YbGa2Al2 (I4/mmm), (101) facet, top layer Yb, then Al and, on the other side, top layer Al, then Ga; r2SCAN; average surface energy of the two slab faces: 1.02 J m⁻²; isotropic part of the mean tensile surface stress: 0.7 N/m
SrV6O11 (P63/mmc), (0001) surface, ending in V over 4 O and, on the other side, ending in SrVO3 over V; r2SCAN; average surface energy of the two slab faces: 0.94 J m⁻²; isotropic part of the mean tensile surface stress: 0.2 N/m
Pa3Sb4 (I-43d), (100) facet, top layer Pa, then 2 Sb and, on the other side, top layer 2 Sb, then 2 Pa; r2SCAN+rVV10; average surface energy of the two slab faces: 1.21 J m⁻²; isotropic part of the mean tensile surface stress: 0.2 N/m
Ba2LaB18 (P4/mmm), (100) surface, ending in Ba2La over 3 B and, on the other side, ending in 3 B over 12 B; r2SCAN; average surface energy of the two slab faces: 2.36 J m⁻²; isotropic part of the mean tensile surface stress: -1.0 N/m
RbOs2O6 beta-pyrochlore, (210) facet, top layer RbO2, then O and Os2O2 and, on the other side, top layer O, then Os2O2; r2SCAN; average surface energy of the two slab faces: 0.79 J m⁻²; isotropic part of the mean tensile surface stress: -0.3 N/m
Mg2ScTaO6 (R3), (11-20) facet, top layer O, then 2 O and, on the other side, top layer O, then O and O; r2SCAN; average surface energy of the two slab faces: 1.63 J m⁻²; occupied surface-state level above the bulk VBM: 0.58 eV; isotropic part of the mean tensile surface stress: 1.0 N/m
Mg2B (P-3m1), (10-10) facet, top layer MgB, then MgB and, on the other side, top layer 2 Mg, then MgB; r2SCAN; average surface energy of the two slab faces: 1.18 J m⁻²; isotropic part of the mean tensile surface stress: 0.8 N/m
Ti5Mn4Fe (P4/mmm), (001) facet, top layer Mn, then Ti, Mn, Ti, Mn and Ti and, on the other side, top layer Ti, then Mn, Ti and Fe; r2SCAN; average surface energy of the two slab faces: 1.69 J m⁻²; isotropic part of the mean tensile surface stress: 2.4 N/m
Li2IrSi3 (P63/mmc), (10-11) facet, top layer 2 Si, then Ir and, on the other side, top layer Li, then LiSi; r2SCAN; average surface energy of the two slab faces: 1.40 J m⁻²; isotropic part of the mean tensile surface stress: 1.0 N/m
Hg4Te3S (P-4m2), (001) facet, top layer half a layer of Hg, then S and, on the other side, top layer half a layer of Hg, then Te, Hg, Te, Hg and Te; r2SCAN+rVV10; average surface energy of the two slab faces: 0.24 J m⁻²; isotropic part of the mean tensile surface stress: 0.1 N/m
TiCoGe (P-62m), (10-10) facet, top layer Co, then Ge and, on the other side, top layer TiCoGe, then Co; r2SCAN; average surface energy of the two slab faces: 2.33 J m⁻²; isotropic part of the mean tensile surface stress: 2.3 N/m
skutterudite Co2Ge3S3, (10-11) facet, top layer Ge2S2, then GeS2 and, on the other side, top layer GeS2, then Ge, pattern: 2 of 2 that end so; r2SCAN; average surface energy of the two slab faces: 1.02 J m⁻²; isotropic part of the mean tensile surface stress: 0.1 N/m
Hg2CdSe2S (Cmc21), (110) facet, top layer Hg2Se2, then HgCdSeS and, on the other side, top layer HgCdSeS, then HgCdSeS; r2SCAN+rVV10; average surface energy of the two slab faces: 0.33 J m⁻²; isotropic part of the mean tensile surface stress: 0.2 N/m
La3NiSi3 (Imm2), (011) facet, top layer La, then La, Si and Ni and, on the other side, top layer La, then Si and Si; r2SCAN; average surface energy of the two slab faces: 1.29 J m⁻²; isotropic part of the mean tensile surface stress: 0.8 N/m
Ti3AuH3 (Pm-3n), (110) facet, top layer Au, then TiH and, on the other side, top layer TiH, then TiH and TiH; r2SCAN; average surface energy of the two slab faces: 2.09 J m⁻²; isotropic part of the mean tensile surface stress: 1.3 N/m
Cu2CdGeTeSe3 (Cm), (20-1) facet, top layer CdSe2, then Ge and, on the other side, top layer Te, then 2 Cu; r2SCAN+rVV10; average surface energy of the two slab faces: 0.58 J m⁻²; isotropic part of the mean tensile surface stress: 0.8 N/m
Ca4Ti4O11 (P1), (001) facet, top layer O, then 2 Ti and, on the other side, top layer 2 O, then 2 Ca; r2SCAN; average surface energy of the two slab faces: 1.10 J m⁻²; isotropic part of the mean tensile surface stress: 0.7 N/m
LaMnIrGe2 (I-4m2), (103) facet, top layer half a layer of Mn, then Ir and, on the other side, top layer half a layer of Mn, then Ge; r2SCAN; average surface energy of the two slab faces: 1.17 J m⁻²; isotropic part of the mean tensile surface stress: 0.8 N/m
Nb4V2Si5 (Ibam), (010) facet, top layer Si, then NbSi and, on the other side, top layer NbSi, then Nb; r2SCAN; average surface energy of the two slab faces: 2.17 J m⁻²; isotropic part of the mean tensile surface stress: 4.7 N/m
Nb3VS6 (P6322), (10-11) facet, top layer Nb, then S, S, Nb, S and V and, on the other side, top layer S, then S, Nb, S, S, Nb, S, S, Nb, S and V; r2SCAN; average surface energy of the two slab faces: 1.64 J m⁻²; isotropic part of the mean tensile surface stress: 0.4 N/m
cubic Laves phase ZrCo2, (110) facet, top layer ZrCo, then Co and, on the other side, top layer Co, then ZrCo; r2SCAN; average surface energy of the two slab faces: 2.43 J m⁻²; isotropic part of the mean tensile surface stress: 1.6 N/m
BiMg2MnO6 (R3), (01-12) surface, ending in 2 O over Bi and, on the other side, ending in O over O and Mg; r2SCAN; average surface energy of the two slab faces: 0.88 J m⁻²; isotropic part of the mean tensile surface stress: 1.7 N/m
W2MnB2 (P4/mbm), (110) surface, ending in W over 2 Mn and, on the other side, ending in B over W2B2; r2SCAN; average surface energy of the two slab faces: 3.57 J m⁻²; isotropic part of the mean tensile surface stress: 4.0 N/m
ZrAg2 (I4/mmm), (101) facet, top layer Zr, then Ag and, on the other side, top layer Ag, then Ag; r2SCAN; average surface energy of the two slab faces: 1.69 J m⁻²; isotropic part of the mean tensile surface stress: 1.3 N/m
Ba2IrCuAl4 (Amm2), (001) surface, ending in Ba over 2 Al and Ir and, on the other side, ending in Ba over 2 Al and Cu; r2SCAN; average surface energy of the two slab faces: 0.69 J m⁻²; isotropic part of the mean tensile surface stress: 0.7 N/m
Mn2TiV3(PO4)6 (R3), (01-12) surface, ending in half a plane of Mn over 2 O and 4 O and, on the other side, ending in half a plane of Mn over 2 O; r2SCAN; average surface energy of the two slab faces: 0.79 J m⁻²; isotropic part of the mean tensile surface stress: 0.4 N/m
BaTi2O5 (barium dititanate) (C2/m), (100) facet, top layer O, then Ba and, on the other side, top layer O, then TiO; r2SCAN; average surface energy of the two slab faces: 0.94 J m⁻²; occupied surface-state level above the bulk VBM: 0.26 eV; isotropic part of the mean tensile surface stress: 2.0 N/m
Sr5Si3 (I4/mcm), (001) facet, top layer Si, then 2 Sr and, on the other side, top layer 2 Sr, then SrSi2; r2SCAN; average surface energy of the two slab faces: 0.84 J m⁻²; isotropic part of the mean tensile surface stress: -0.7 N/m
Tm2MgSe4 (Fd-3m), (100) facet, top layer half a layer of Mg, then Tm2Se4; r2SCAN+rVV10; average surface energy of the two slab faces: 0.66 J m⁻²; isotropic part of the mean tensile surface stress: 1.4 N/m
Zr5C4O (R-3m), (0001) facet, top layer Zr, then C and, on the other side, top layer O, then Zr; r2SCAN; average surface energy of the two slab faces: 1.58 J m⁻²; isotropic part of the mean tensile surface stress: -0.2 N/m
LuCuSi (P63/mmc), (10-10) facet, top layer 2 Lu, then CuSi and, on the other side, top layer CuSi, then CuSi; r2SCAN; average surface energy of the two slab faces: 2.06 J m⁻²; isotropic part of the mean tensile surface stress: 1.2 N/m
Sr4MgFe3O12 (Im-3m), (110) facet, top layer half a layer of O, then 2 O and Sr2Fe2O2 and, on the other side, top layer half a layer of O, then Sr2MgFeO2; r2SCAN; average surface energy of the two slab faces: 1.28 J m⁻²; isotropic part of the mean tensile surface stress: 0.2 N/m